Calculated properties

| Crystal | System | Functional | Remark | Preferred charge state with E_F at the top of the valence band of orthorhombic HfO2 [e] | Stable charge state (E_F at CBM of orthorhombic HfO2) [e] |
|---|---|---|---|---|---|
| H interstitial defect in the vicinity of the orthorhombic HfO2(100)/a-SiO2 interface | host a-SiO2, depth from interface 2: 0.8 Å, bonded neighbors: 1 O at q = +1, 2 Hf at q = -1 | TASK | one site in one model; shallow levels aren't counted; its depth differs with its charge | 1 | -1 |